Calculated properties

formula; symmetry; case; theory; remark; result; experimental value
Cu2Ag7; P-1; -; GGA-PBEsol; -; formation energy 0.06 eV/atom; -
Fe5BrO8; Pm; close pair; GGA-PBEsol; -; "density of states within about 0.4 eV of the Fermi level 0.707 states/eV per atom; spin polarisation near the Fermi level -72.66 %; net spin moment of the cell 29.98 μB; largest spin moment on one atom 3.581 μB"; -
PbCa2Br6; -; S dopant on a Br site (next to 1 Ca and 2 Pb) in a sheet, 1 in 18; HSE06 hybrid DFT; -; "calculated widest gap near the Fermi level 3.250 eV; calculated gap between filled and empty levels 0.725 eV; net spin moment of the cell 1 μB; largest spin moment on one atom 0.477 μB"; -
SC16 GaAs; Pa-3; -; HISS; -; "calculated widest gap near the Fermi level 0.344 eV; calculated gap between filled and empty levels 0.344 eV"; GaAs (phase not stated): band gap 1.43 eV (low-temperature grown)
NbWS2Se2; Cm; Cl substituting for S (site 3 of 4), 1 in 8; OFR2; doubtful: the average over energy may be far from the value at the Fermi level itself, and can even change the other way; density of states within about 0.4 eV of the Fermi level 0.381 states/eV per atom; -
Co5GeSi4(1 1 0) surface; P4/m; 4.5 Å film; BEEF-vdW; -; work function 4.96 eV; -
GaBiO3; Pnma; -; optPBE-vdW; -; "calculated widest gap near the Fermi level 3.044 eV; calculated gap between filled and empty levels 3.044 eV"; -
AlCoIrTi; P4mm; neutral Co monovacancy, 32-atom cell, from the pure elements; r2SCAN meta-GGA; doubtful: the cells may be in different spin or electronic states, so their differences needn't come from the stated change; formation energy -0.21 eV; -
NiCu3Al2; P3m1; Si substituting for Al (site 3 of 4), 25% Si; v2-sregTM; -; "spin polarisation near the Fermi level -12.66 %; largest spin moment on one atom 0.401 μB"; -
Sn2NiLa6(1 1 1) surface; Fm-3m; 5.9 Å film; HSE06 hybrid DFT; doubtful: it includes the strain energy of another functional's geometry; surface energy 0.64 J/m2; -
PdIrGe(1 0 0) surface; P4/nmm; 3.8 Å film; WC; -; density of states within about 0.2 eV of the Fermi level 1.032 states/eV per atom; -
Ta4Nb2C5; C2/m; (110) surface, 13.5 Å film; r2SCAN meta-GGA; -; work function 3.59 eV; -
Ba2CuZnO4; P4/mmm; Sb substituting for Cu, 1 in 4; HSE06 hybrid DFT; -; substitution energy 0.34 eV; -
Mo3Ta4; P6/mmm; -; r2SCAN meta-GGA; -; calculated band gap 0.00 eV; -
Ni2PtCo2(0 0 1) surface; C2/m; 8.1 Å film; r2SCAN meta-GGA; -; net magnetic moment 1.16 μB/atom; -
fergusonite NbYO4; C2/c; Sr dopant on an Y site, 1 in 8; MACE-MPA-0+D3(BJ) (machine-learned potential); -; substitution energy 2.92 eV; -